{"formula": "Hf2TiTe6", "sg": "R-3", "case": "sheet, 2L", "xc": "HISS", "WF [eV]": 4.86}
{"formula": "NiRe2O8", "sg": "P-3m1", "case": "neutral O vacancy (1-fold site), 33-atom cell", "xc": "r2SCAN+rVV10", "total spin moment ms of the cell [Bohr magnetons]": 6, "maximum local spin moment [Bohr magnetons]": 1.698}